Calculated properties

Zn2GaGeI3 [Pmm2] by DFT-r2SCAN → volume per atom 32.2 Å³/atom
RhSmCa₂ [P3m1, trigonal] by DFT-r2SCAN → volume per atom 33.7 Å³/atom